When a-HfO0.8N0.8 is calculated with r2SCAN with HSE06's shift (remark: a learned potential made the glass), the calculated Tauc gap is 3.17 eV and the refractive index at 633 nm is 2.496. When a-S50Ge20Sb20Se10 is calculated with r2SCAN with HSE06's shift (remark: a learned potential made the glass; this method failed a lab check: Tauc gap, between like materials), the calculated Tauc gap is 1.71 eV. When a-SiO2–Al2O3–B2O3 (88.3 mol% SiO2, 7.3 mol% Al2O3, 4.5 mol% B2O3) is calculated with r2SCAN with HSE06's shift (remark: a learned potential made the glass), the calculated Tauc gap is 7.23 eV and the refractive index at 633 nm is 1.474. When a-HfO2–SiO2–Al2O3 (78.8 mol% HfO2, 17.6 mol% SiO2, 3.6 mol% Al2O3) is calculated with r2SCAN with HSE06's shift (remark: a learned potential made the glass), the calculated Tauc gap is 5.62 eV and the refractive index at 633 nm is 1.964. We ran r2SCAN with HSE06's shift on a-Ge7Sb25Se68 (at.%) (remark: a learned potential made the glass; this method failed a lab check: Tauc gap, between like materials) and found that its calculated Tauc gap is 1.41 eV. When a-Ge15Sb23Se62 (at.%) is calculated with r2SCAN with HSE06's shift (remark: a learned potential made the glass; this method failed a lab check: Tauc gap, between like materials), the calculated Tauc gap is 1.52 eV. We ran r2SCAN with HSE06's shift on amorphous Al45Y30Si25 oxide (remark: a learned potential made the glass) and found that its calculated Tauc gap is 6.22 eV and its refractive index at 633 nm is 1.723. When amorphous Ti91Nb9 oxide is calculated with r2SCAN with HSE06's shift (remark: a learned potential made the glass), the calculated Tauc gap is 3.99 eV and the refractive index at 633 nm is 2.420. When a-SiO2–B2O3 (70.1 mol% SiO2, 29.9 mol% B2O3) is calculated with r2SCAN with HSE06's shift (remark: a learned potential made the glass), the calculated Tauc gap is 8.23 eV and the refractive index at 633 nm is 1.460. When amorphous Ti42Nb32Zr26 oxide is calculated with r2SCAN with HSE06's shift (remark: a learned potential made the glass), the calculated Tauc gap is 4.15 eV and the refractive index at 633 nm is 2.263. We ran r2SCAN with HSE06's shift on a-Si0.7Al0.3O0.41N0.96 (remark: a learned potential made the glass) and found that its calculated Tauc gap is 4.81 eV and its refractive index at 633 nm is 1.893. We ran r2SCAN with HSE06's shift on amorphous Hf86Si14 oxynitride with 50% N (remark: a learned potential made the glass) and found that its calculated Tauc gap is 3.41 eV and its refractive index at 633 nm is 2.386. We ran r2SCAN with HSE06's shift on a-SiO2–Y2O3–Al2O3–B2O3 (60.1 mol% SiO2, 18.2 mol% Y2O3, 16.8 mol% Al2O3, 4.9 mol% B2O3) (remark: a learned potential made the glass) and found that its calculated Tauc gap is 6.41 eV and its refractive index at 633 nm is 1.673. We ran r2SCAN with HSE06's shift on a-Si0.64Ca0.28Al0.08O0.46N0.81 (remark: a learned potential made the glass) and found that its calculated Tauc gap is 4.67 eV and its refractive index at 633 nm is 1.902. When amorphous Si90Sr10 oxynitride with 6% N is calculated with r2SCAN with HSE06's shift (remark: a learned potential made the glass), the calculated Tauc gap is 6.42 eV and the refractive index at 633 nm is 1.540. When a-Si0.95Al0.05O1.14N0.56 is calculated with r2SCAN with HSE06's shift (remark: a learned potential made the glass), the calculated Tauc gap is 5.40 eV and the refractive index at 633 nm is 1.653. When a-ZrO2–TiO2–Bi2O3 (59.3 mol% ZrO2, 34.9 mol% TiO2, 5.8 mol% Bi2O3) is calculated with r2SCAN with HSE06's shift (remark: a learned potential made the glass), the calculated Tauc gap is 4.16 eV and the refractive index at 633 nm is 2.283. We ran r2SCAN with HSE06's shift on a-Ge18Te32Se18S32 (at.%) (remark: a learned potential made the glass; this method failed a lab check: Tauc gap, between like materials) and found that its calculated Tauc gap is 1.06 eV. When a-Si26Sb5Te69 (at.%) is calculated with r2SCAN with HSE06's shift (remark: a learned potential made the glass; this method failed a lab check: Tauc gap, between like materials), the calculated Tauc gap is 1.10 eV. When a-ZrO2–La2O3–Nb2O5 (66.7 mol% ZrO2, 16.7 mol% La2O3, 16.7 mol% Nb2O5) is calculated with r2SCAN with HSE06's shift (remark: a learned potential made the glass), the calculated Tauc gap is 4.61 eV and the refractive index at 633 nm is 2.144. When a-Ge14Te50Se36 (at.%) is calculated with r2SCAN with HSE06's shift (remark: a learned potential made the glass; this method failed a lab check: Tauc gap, between like materials), the calculated Tauc gap is 0.883 eV. When a-Ga9Sb38Te53 (at.%) is calculated with r2SCAN with HSE06's shift (remark: a learned potential made the glass; this method failed a lab check: Tauc gap, between like materials), the calculated Tauc gap is 0.636 eV. We ran r2SCAN with HSE06's shift on a-SiO2–B2O3–P2O5 (72.6 mol% SiO2, 21 mol% B2O3, 6.4 mol% P2O5) (remark: a learned potential made the glass) and found that its calculated Tauc gap is 8.11 eV and its refractive index at 633 nm is 1.448. We ran r2SCAN with HSE06's shift on amorphous Sb34Te66 (remark: a learned potential made the glass; this method failed a lab check: Tauc gap, between like materials) and found that its calculated Tauc gap is 0.700 eV.